Simulation summary

Mg₂AuGaSe₄ (I4̄2m) was studied in MS1, where its mean electron mass equals 0.13 m_e. In₅P₄As (R3m) was studied in AM05, where its mean electron mass equals 0.03 m_e. Cd₃Hg₂ZnS₆ (P3m1) was studied in HISS+SOC, where its mean electron mass equals 0.17 m_e. Within TASK, Mg₄BeSe₂Te₃ (Imm2) is found to have a mean electron mass of 0.43 m_e.